Simulation summary

DFT (r2SCAN) gives Li4Mg2AlSi (space group R-3m) a formation energy of -0.15 eV/atom.

DFT (r2SCAN) gives InNb2C MAX phase a mean absorption of a small sphere in water from 700 to 1350 nm of 6.1 μm² per μm³ and a mean absorption of a small sphere in water from 400 to 700 nm of 10.2 μm² per μm³.

hybrid DFT (HSE06) gives KGe3P3 (space group Pmc21) a computed band gap of 1.80 eV.

r2SCAN+rVV10 predicts that SrMg2In2 (space group I4/mmm) has a formation energy of -0.38 eV/atom.